Compound & System & Functional & Remark & Mean bond distance of the stretching bonds [angstrom] \\
\hline
SiO$_2$(101) (α-cristobalite, 4.9 single silanols/nm²) & band of the Si-O stretch of OH bonded to Al and Si (one mode per cell) at the reacting site after the step O-SiMe3* + AlMe3 → O-AlMe2* + SiMe4 (earlier: SiMe3(NMe2) binds at O-H and loses NMe2 as HNMe2), 1.6 nm² surface cell & GGA-PBEsol & the product may have lower forms & 1.690 \\